Q: What does DFT (r2SCAN) give for Ta2V2CN (P3m1)?
A: The formation energy is -0.78 eV/atom.

Q: What does N12 give for La2AsSe (P4/mmm)?
A: The formation energy is -1.73 eV/atom.